F* on Mo(110) with 14.3 pre-adsorbed Si* per nm², 1.12 nm² cell; r2SCAN+rVV10//rev-vdW-DF2 (remark: the same calculation in rev-vdW-DF2 missed its lab check on clean surfaces); E<sub>ads</sub> (negative if bound) -5.13 eV; adsorption energy relative to that on the clean surface (positive = destabilized) 0.01 eV
clean Cr<sub>2</sub>O<sub>3</sub>(01-12), reaction Cr* + CH3SH(g) → Cr(SCH3)* + H* (on O) at a top Cr atom (originally bonded to 5 O), 1.32 nm² cell; HSE06-D3(BJ)//r2SCAN+rVV10 (remark: not checked against measurements); energy of reaction for ligand uptake -1.64 eV
the gas-phase ion-pair formation e⁻ + (CF3)2CHOH → CF3CHOH⁺ + CF3⁻ + e⁻, parent molecule: hexafluoroisopropanol; ωB97M-V//ωB97X-D3(BJ) (remark: not checked against measurements); E<sub>th</sub> (thermochemical, 0 K) 10.17 eV
tetragonal rutile tin dioxide, Al atom occupying a Sn lattice site, charge -1, atom: Sn with 6 O at 2.05 to 2.10 Å, 3.1 Å from the defect; PBEsol ΔSCF on r2SCAN geometries (remark: such values missed their lab check, which had only other elements); Sn 3d XPS chemical shift relative to the defect-free host -0.38 eV
dissociation of Al(CH<sub>3</sub>CH(CH<sub>2</sub>)CH<sub>3</sub>)2F* into Al(CH<sub>3</sub>CH(CH<sub>2</sub>)CH<sub>3</sub>)2* and F* on Al-terminated γ-TiAl(110); harmonic transition-state theory on rev-vdW-DF2 (remark: this method missed its lab check on barriers); 200 °C forward rate constant, log10(k/s⁻¹) 7.0; 300 °C forward rate constant, log10(k/s⁻¹) 8.1; 400 °C forward rate constant, log10(k/s⁻¹) 8.9; base-10 logarithm of the per-site reverse rate constant in s⁻¹ at 300 °C and unit coverages 11.2; log10 γ at 300 °C, γ = reaction probability per gas-surface collision 0.0
amorphous Al<sub>2</sub>O<sub>3</sub> surface with an OH density of 7.2 nm⁻², reaction [C4H9O3P]H* + Ru(EtCp)2 → [C4H9O3P]Ru(EtCp)* + EtCpH (Ru(EtCp)2 = bis(ethylcyclopentadienyl)ruthenium) at a full inhibitor layer of butylphosphonic acid (bound by BuPO3H2 + OH* → PC4H10O3* + H2O; 5.4 per nm²), 1.11 nm² cell; ωB97M-V//r2SCAN+rVV10 (remark: not checked against measurements; an unconfirmed saddle; one patch of a glass that a learned potential made; the reference layer relaxed to a lower form; the slab has a lower form); transition-state level, with the zero of energy at the separated reactants 2.98 eV; activation barrier from the adsorbed state 3.83 eV
4H-SiC (P63mc) with N on 0.781% of the C sites (3.8×10²⁰ cm⁻³), periodic array of neutral dopants, site beside 4 Si (hexagonal), at the undoped r2SCAN lattice, site symmetry 3m, no spin-orbit coupling; TASK on r2SCAN geometries (remark: the same calculation in HSE06 missed its lab check; another form is close in energy, and other methods may prefer it); optical effective mass along the c axis (undoped host, rigid bands, same electron concentration) 0.404 m₀; m*<sub>opt</sub> ⊥ c (undoped host, rigid bands, same n) 0.384 m₀
polycrystalline fcc Al metallization line with a 1 nm insulating liner, trench twice as deep as wide, 295 K, diffuse walls, no grain boundaries; r2SCAN + a Boltzmann-Landauer line model (remark: not checked against measurements; some of the line model's inputs missed their lab checks); unit-length resistance of the line at a trench width of 12 nm 254 Ω/μm
electron-impact dissociative attachment of OsOF<sub>2</sub> gas forming OsF<sub>2</sub> and O⁻; r2SCAN-D4//ωB97X-D3(BJ) (remark: not checked against measurements); E<sub>th</sub> (thermochemical, 0 K) 4.39 eV
single adatom of Mo on Co(0001) with one quarter of its top-layer sites taken by Pd; RPBE (remark: functionals disagree on its spin; the added element's arrangement is assumed); closest Co separation at the diffusion saddle point (lowest-barrier hop) 2.16 Å; elevation above the unadsorbed surface's outermost atom at the activated state of the easiest hop 1.61 Å; Bader partial charge at the lowest-barrier hop's transition state 0.46 e; magnitude of the adatom's Hirshfeld magnetic moment (spin only) at the easiest hop's transition state 2.91 Bohr magnetons
clean RuAl(110), surface Ru atom (bonded to 6 Al and 4 Ru, and to P of the adsorbate; level with the adsorbate-free surface's top heavy atom; one of 2 alike) beside reacted PCl3 (split into P (on Al and Ru) and 3 × Cl (on Al and Ru)), coverage 1.00 per nm²; r2SCAN+rVV10 (remark: other products may be lower); smallest bonded Ru–Al distance 2.56 Å; d<sub>max</sub>(Ru–Al) 2.64 Å; Ru-Ru bond length (min) 2.87 Å; longest Ru–Ru bond length 3.10 Å; surface–adsorbate Ru–P bond length 2.20 Å
CFCl<sub>2</sub>⁻ formation by electron attachment to gas-phase CHFCl<sub>2</sub> with loss of a neutral hydrogen atom; B2GP-PLYP-D3(BJ)//ωB97X-D3(BJ) (remark: not checked against measurements); E<sub>th</sub> (thermochemical, 0 K) 2.07 eV
dimerized Si(100)-(2×1) surface saturated with one H atom per dimer atom, Si2H6 adsorbed, 1.18 nm² cell; r2SCAN+rVV10 (remark: not checked against measurements); adsorption energy for molecular (undissociated) adsorption, negative if favorable -0.34 eV
a-Si<sub>3</sub>N<sub>4</sub> (NH<sub>2</sub>: 4.3 nm⁻², NH: 4.3 nm⁻²) after Mo(cht)(CO)<sub>3</sub>(g) → Mo(cht)(CO)<sub>2</sub>(ads) + CO(g), reaction Mo(cht)(CO)2* + H2 → MoH(cht)(CO)2* + H* (with that H on an atom that held the fragment), 1.16 nm² cell; optB88-vdW//r2SCAN+rVV10 (remark: not checked against measurements; a lower path may exist; its edge-sharing tetrahedra may be unusually reactive; one patch of a glass that a learned potential made; the reference surface relaxed to a lower form; the slab has a lower form); transition-state level, with the zero of energy at the separated reactants 0.97 eV
adsorbed cyclo[CH(SiH<sub>2</sub>)CHCHCHCH] on the Si-terminated tetragonal MoSi<sub>2</sub>(112) surface; rev-vdW-DF2 (remark: this method missed its lab check; the surface itself rearranges; some starts fell apart, so it may be short-lived); E<sub>form</sub> (ref. SiH<sub>4</sub>(g), CH<sub>4</sub>(g), H<sub>2</sub>(g)) 4.03 eV
amorphous SiO<sub>2</sub> surface with an OH density of 4.1 nm⁻², (cyclopentadienyl)indium adsorbed on a full inhibitor layer of (dimethylamino)trimethylsilane (bound by SiMe3(NMe2) + H* → SiC3H9* + C2H7N; 2.8 per nm²), less one molecule per cell,, 1.45 nm² cell, gas at 10 Pa; transition-state theory on HSE06-D3(BJ)//r2SCAN+rVV10 (remark: not checked against measurements; one patch of a glass that a learned potential made; the slab has a lower form; with estimated vibrations); common logarithm of the fraction of sites occupied by the intact molecule at equilibrium at 250 °C, disregarding reactions -6.6
reaction SiHI3* → SiHI2* + I* on Si-terminated ZrSi2(021) (axes c < a < b); RPBE//rev-vdW-DF2 (remark: no saddle, as the path falls straight to the products; the top lies below the separated reactants or products); highest energy on the proposed pathway, relative to the vapour-phase reactant 0.46 eV
SnSe<sub>2</sub>(1L)/Ga<sub>2</sub>Se<sub>3</sub>(1L) stack (polar Ga<sub>2</sub>Se<sub>3</sub>, α-In<sub>2</sub>Se<sub>3</sub> prototype), 1×1 on 1×1 cells, the polar layer strained to fit, the polar layer's dipole towards SnSe2, which lies on its fourfold side; r2SCAN+rVV10 (remark: not checked against measurements; rough, as the gap is nearly or fully closed); top of the valence band at 0.33 of the distance from Γ to M referred to the vacuum level above -5.286 eV; layer-resolved VBM weight (layer 1, numbered bottom to top) 100 %; layer-resolved VBM weight (layer 2, numbered bottom to top) 0.00 %; conduction band minimum at M relative to the top vacuum level -5.226 eV; proportion of the conduction-band-edge state localised in layer 1 from the bottom 4 %; proportion of the conduction-band-edge state localised in layer 2 from the bottom 96 %
gas-phase diatomic VF dissociating to V + F; CCSD(T)//ωB97X-D3(BJ) (remark: not checked against measurements; a ground state's spin is unsure); bond cleavage energy at 0 K 5.57 eV
oxygen vacancy near the a-HfO<sub>2</sub>/a-Al<sub>2</sub>O<sub>3</sub> interface, 5.0 Å into the amorphous Al2O3 from interface 1, total charge 0, reaction: the O vacancy + H2 → 2 H on its cations; RPBE + transition-state theory with a kT/h prefactor (remark: one path at one site in one model; may include a change elsewhere in the stack; not checked against measurements); base-10 logarithm of the zero-point-corrected forward rate in s⁻¹ at 125 °C 3.9; base-10 logarithm of the zero-point-corrected forward rate in s⁻¹ at 400 °C 7.8; log10 k_−1 (k_−1 in s⁻¹, reverse step, ZPE-corrected) at 125 °C -32.8; log10 k_−1 (k_−1 in s⁻¹, reverse step, ZPE-corrected) at 400 °C -13.9
monoclinic zirconia, complex of the O self-interstitial and a Cl atom occupying an O lattice site, in its lowest form at each charge; DD-r2SCAN (remark: not checked against measurements); lowest principal value of the force dipole tensor at defect charge q = -1, Fermi level at the top of the valence band (positive when it dilates the crystal) 3.2 eV; intermediate principal value of the elastic dipole tensor (positive = expansive) for charge state -1, Fermi level at the VBM 13.1 eV; elastic dipole tensor, max. principal value (q = -1, E<sub>F</sub> at VBM, > 0 for expansion) 20.3 eV
amorphous phase of In-Ga-Zn-O with 3:2:1 cation stoichiometry, O atom (bonded to 3 In and 1 Ga; 3.94 Å from the defect) at interstitial H (charge +1; as a hydroxyl; nearest metals Ga at 2.4 Å, In at 2.6 Å, Zn at 2.6 Å, Ga at 2.8 Å and In at 3.1 Å); DFT (r2SCAN) (remark: not checked against measurements; a learned potential made the glass; without the cell's charged background, about 0.2 eV higher per unit of positive charge; with the core hole its sign may differ); O 1s binding energy shift in the initial-state approximation, relative to the O mean in the pristine film 0.81 eV; O 1s binding energy shift without final-state effects, relative to the same atom in the absence of the defect 0.15 eV
clean Rh(111), O atom (bonded to N) of intact adsorbed NO, coverage 1.01 per nm²; r2SCAN ΔSCF on r2SCAN+rVV10 geometries; O 1s BE (vs. E<sub>F</sub>, one-point calibration to experiment) 530.67 eV
CuAu-I ordered InGaAs2 [P-4m2], O on As's site, an ordered alloy, in its lowest form at each charge; hybrid DFT (HSE06) (remark: not checked against measurements); ΔE^f (q = +1, E<sub>F</sub> = E<sub>v</sub>, hydrostatic, ΔV/V<sub>0</sub> = -1.5%) -72 meV; ΔE^f (q = +1, E<sub>F</sub> = E<sub>v</sub>, hydrostatic, ΔV/V<sub>0</sub> = +1.5%) 66 meV; E<sub>form</sub>(ε<sub>biax</sub> = -2%) − E<sub>form</sub>(ε<sub>biax</sub> = 0), (001) plane, q = +1, E<sub>F</sub> = E<sub>V</sub> 3 meV; E<sub>form</sub>(ε<sub>biax</sub> = +2%) − E<sub>form</sub>(ε<sub>biax</sub> = 0), (001) plane, q = +1, E<sub>F</sub> = E<sub>V</sub> 6 meV; E<sub>form</sub>(ε = -1%) − E<sub>form</sub>(ε = 0), uniaxial σ ∥ [100] in tetragonal indexing, q = +1, E<sub>F</sub> = E<sub>V</sub>, lowest-energy orientation -4 meV; E<sub>form</sub>(ε = +1%) − E<sub>form</sub>(ε = 0), uniaxial σ ∥ [100] in tetragonal indexing, q = +1, E<sub>F</sub> = E<sub>V</sub>, lowest-energy orientation -18 meV